First-principles data

BaHoCuTe3 (Cmcm) by r2SCAN+rVV10 → enthalpy of formation -1.5 eV atom⁻¹